Simulation summary

At the HSE06-D3(BJ)//r2SCAN+rVV10 with a CCSD(T) cluster correction level, the etch step (*O)3Si(CF3) + HF(g) + H2O(g) → (*O)2SiF(CF3) + *OH + H2O(g) (HF breaking the Si-O back bond, with H2O as the proton's relay) on low-cristobalite SiO2(101) carrying 4.9 single silanol (≡Si–OH) sites per nm² (1.63 nm² surface cell) (remark: r2SCAN+rVV10 missed its lab check on barriers; a better way to the gas may need less; a lower path may exist; the saddle may be that of another motion) shows a maximum energy increase from any state to any later state along the reaction path, counting desorption of 2.18 eV.